DFT results

AgAlHg2Se4(100) surface (#121), thickness t = 15.0 Å / LDA / ionization potential (IP) 6.08 eV
LaO6SbSn (#149) / PBEsol / shear modulus (VRH average) 55.27 GPa / Hill Young's modulus E_H 146.1 GPa / C11 248.6 GPa / C12 126.7 GPa / C13 93.86 GPa
Al2Au2BaMg(11-20) surface (#164), thickness t = 6.7 Å / PBEsol / surface energy 0.96 J m-2
Cu3P (P63cm), Si substituting for P, 1 in 6 / PET-OMAD-S (machine-learned potential) / substitution energy E_sub -0.18 eV
famatinite-type Cu3SbSe4, bismuth substitutional on copper (BiCu) (site 2 of 2), 1/24 substitution / r2SCAN / substitution energy E_sub 1.30 eV
nickel trifluoride (NiF3) (#148), (11-20)-oriented surface, thickness t = 4.8 Å / HSE06 / magnetization M 0.25 μB per atom
La2O6U(11-20) surface (#164), thickness t = 3.9 Å / r²SCAN+rVV10 / EA 3.12 eV
CoGe2RuSr (#119), neutral interstitial ruthenium (Ru_i), 25-site supercell, all Δμ = 0 relative to the elemental phases / HSE06 (remark: doubtful: it includes the strain energy of another functional's geometry) / formation enthalpy 1.88 eV